Relaxed structures from a DFT study of these cases:
- bulk polar (Pca21) Hf0.5Zr0.5O2; ordered alloy, stress-free
- bulk fcc Ir; stress-free
- a shorted capacitor of polar (Pca21) Hf0.5Zr0.5O2 (111) between Ir(111) electrodes; 6 cation planes thick, ordered alloy, fcc Ir strained to fit the film, abrupt single-domain model

They can include metastable forms, forms that only their symmetry keeps from distorting, and reference structures, such as a clean host or a free molecule. Many lattices were held, and may come from another functional. Learned potentials proposed many of the starting structures, and made any amorphous part.

A periodic stack of film and electrode (2 H, 12 Hf, 35 Ir, 50 O and 12 Zr atoms), relaxed in r2SCAN+rVV10 with its third lattice vector free:
111
Lattice="-3.4862 6.227 0 -7.2698 0 0 1.8612 -2.0675 29.6693" pbc="T T T"
Hf -8.993 3.213 0.178
O -3.48 1.981 0.489
O -9.102 5.303 0.91
O -7.007 3.021 0.958
O -0.703 0.395 1.642
O -4.617 3.745 1.881
O -3.375 -0.044 2.041
O -1.901 3.18 2.283
O -5.513 1.151 2.706
Hf -3.583 2.005 2.746
Zr -7.32 2.073 2.876
Zr -8.71 5.245 2.99
Hf -5.203 5.324 3.069
O -6.956 4.085 3.484
O -1.804 1.166 3.776
O -3.27 5.108 3.845
O -4.157 2.527 4.598
O -8.095 5.842 4.914
O -6.869 2.084 5.028
O -5.384 5.303 5.197
O -1.733 3.283 5.61
Hf -7.053 4.116 5.714
Zr -3.549 4.191 5.83
Zr -1.442 1.145 5.912
Hf -5.205 1.228 6.017
O -6.966 -0.025 6.417
O -5.281 3.299 6.735
O -3.258 1.022 6.798
O -7.649 4.643 7.559
O -0.817 1.745 7.842
O -3.081 4.2 7.969
O -5.385 1.196 8.138
O -5.213 5.406 8.536
Hf -7.059 0.013 8.658
Zr -3.551 0.074 8.767
Zr -4.921 3.268 8.866
Hf -8.689 3.348 8.963
O -3.173 2.094 9.368
O -6.739 3.187 9.747
O -8.78 5.414 9.693
O -0.403 0.563 10.496
O -4.275 3.894 10.778
O -3.066 0.062 10.874
O -1.592 3.303 11.081
O -5.209 1.329 11.345
Hf -3.286 2.094 11.561
Zr -7 2.209 11.693
Zr -8.4 5.357 11.814
Hf -1.411 -0.747 11.912
O -6.586 4.226 12.36
O -1.523 1.336 12.645
O 0.52 -0.851 12.694
O -3.939 2.764 13.386
O -4.113 0.072 13.474
O -6.48 2.104 13.766
O -8.645 3.714 13.992
O -1.53 -0.746 14.112
Hf -6.716 4.271 14.552
Zr -3.244 4.251 14.567
Zr -1.051 1.407 14.667
Hf -4.72 1.337 14.869
O -6.547 0.137 15.24
O -2.84 1.969 15.64
O -4.989 3.456 15.672
O -3.845 -0.517 15.859
O -7.469 2.774 15.948
H -6.545 -0.041 16.221
H -2.041 4.291 16.364
Ir -3.56 -0.756 17.836
Ir -2.946 1.872 17.798
Ir -4.992 3.661 17.784
Ir -0.916 0.103 17.924
Ir -7.571 2.761 17.899
Ir -2.398 4.55 17.896
Ir -5.565 0.997 17.963
Ir -1.999 -1.085 20.024
Ir -1.404 1.602 20.047
Ir -3.461 3.362 20.037
Ir -8.079 4.272 20.034
Ir -6.646 -0.196 20.096
Ir -3.995 0.715 20.055
Ir -6.065 2.494 20.064
Ir -0.427 -1.356 22.276
Ir -5.099 -0.474 22.271
Ir -2.472 0.423 22.274
Ir -7.13 1.322 22.311
Ir -4.502 2.198 22.291
Ir -1.899 3.085 22.267
Ir -6.529 3.978 22.258
Ir -3.525 -0.743 24.42
Ir 1.1 -1.653 24.51
Ir -0.906 0.146 24.53
Ir -5.584 1.017 24.504
Ir -2.943 1.918 24.503
Ir -7.61 2.806 24.501
Ir -4.989 3.694 24.499
Ir -2 -1.041 26.646
Ir -3.985 0.73 26.628
Ir -6.06 2.514 26.635
Ir -8.062 4.331 26.613
Ir 0.649 -0.183 26.715
Ir -1.421 1.635 26.74
Ir -3.47 3.392 26.742
O -6.058 2.409 28.608
O 0.768 -0.441 28.754
O -1.48 2.06 28.84
O -3.808 -0.946 29.109
O -3.658 3.255 29.106
Hf -1.711 4.095 29.476
Zr -3.365 1.073 29.602
Zr -5.551 4.129 29.628

A periodic stack of film and electrode (2 H, 12 Hf, 35 Ir, 50 O and 12 Zr atoms), relaxed in r2SCAN+rVV10 with its third lattice vector free:
111
Lattice="-3.4862 6.227 0 -7.2698 0 0 1.5559 -2.18 29.9193" pbc="T T T"
Zr -7.392 6.201 0.015
Hf -8.979 3.204 0.069
O -3.374 1.962 0.558
O -7.047 3.028 0.846
O -8.994 5.23 0.846
O -0.592 0.377 1.633
O -4.636 3.652 1.996
O -3.367 -0.002 2.155
O -1.873 3.185 2.244
O -5.488 1.134 2.736
Hf -3.523 2.012 2.77
Zr -7.266 2.101 2.8
Zr -8.688 5.237 2.956
Hf -5.164 5.328 3.016
O -6.952 4.089 3.476
O -1.693 1.191 3.767
O -3.235 5.063 3.854
O -4.076 2.47 4.66
O -6.82 2.104 5.045
O -8.111 5.799 4.953
O -5.362 5.304 5.157
O -8.968 3.267 5.674
Hf -7.018 4.118 5.691
Zr -3.507 4.197 5.8
Zr -1.409 1.147 5.875
Hf -5.168 1.221 5.999
O -6.967 -0.019 6.431
O -5.225 3.322 6.741
O -3.214 0.966 6.818
O -7.578 4.601 7.595
O -8.086 1.714 7.885
O -3.039 4.213 7.989
O -5.357 1.195 8.13
Hf -7.029 0.013 8.644
O -5.181 5.393 8.602
Zr -3.506 0.077 8.75
Zr -4.895 3.272 8.839
Hf -8.646 3.346 8.94
O -3.169 2.095 9.384
O -8.726 5.435 9.701
O -6.698 3.102 9.782
O -0.336 0.512 10.542
O -4.264 3.878 10.788
O -3.038 0.072 10.938
O -8.828 3.321 11.092
O -5.181 1.273 11.57
Hf -3.237 2.129 11.561
Zr -7.012 2.179 11.693
Zr -4.877 -0.859 11.793
Hf -1.358 -0.778 11.932
O -6.597 4.199 12.37
O -1.505 1.324 12.665
O 0.592 -0.909 12.761
O -3.919 2.794 13.341
O -4.154 -0.222 13.733
O -6.6 2.177 13.853
O -1.528 -0.749 14.124
O -8.627 3.511 14.391
Hf -6.737 4.254 14.532
Hf -4.878 1.359 14.703
Zr -3.223 4.256 14.692
Zr -1.058 1.269 14.756
O -6.477 0.122 15.31
O -2.974 1.662 15.422
O -5.052 3.362 15.467
Ir -3.815 -1.267 17.417
Ir -5.861 0.504 17.357
Ir -1.177 -0.341 17.524
Ir -3.168 1.444 17.459
Ir -7.867 2.346 17.453
Ir -5.247 3.243 17.487
Ir -2.611 4.119 17.526
Ir -4.295 0.253 19.585
Ir -6.315 2.015 19.618
Ir -3.712 2.913 19.639
Ir 0.361 -0.637 19.708
Ir -1.668 1.15 19.667
Ir -8.341 3.824 19.702
Ir -5.757 4.695 19.656
Ir -4.766 1.736 21.849
Ir -5.353 -0.919 21.871
Ir -2.731 -0.041 21.891
Ir -7.38 0.863 21.892
Ir -2.151 2.636 21.874
Ir -6.796 3.509 21.863
Ir -4.179 4.423 21.892
Ir -3.229 1.464 24.038
Ir -3.804 -1.191 24.093
Ir -1.167 -0.308 24.104
Ir -5.837 0.565 24.121
Ir -7.861 2.363 24.079
Ir -5.258 3.248 24.094
Ir -2.666 4.121 24.14
Ir -2.23 -1.487 26.216
Ir -4.278 0.295 26.231
Ir -1.63 1.212 26.225
Ir -8.351 3.872 26.244
Ir -6.404 2.104 26.281
Ir -3.665 2.905 26.286
Ir 0.418 -0.6 26.373
O -4.061 1.426 27.875
O -1.942 -1.217 28.159
H -0.96 -0.987 28.309
H -5.403 1.899 28.369
O -6.343 2.257 28.489
O 0.419 -0.599 28.671
O -1.762 2.011 29.133
O -4.15 -1.032 29.441
Hf -2.036 4.006 29.656
O -4.004 3.127 29.795
Zr -3.562 0.96 29.874
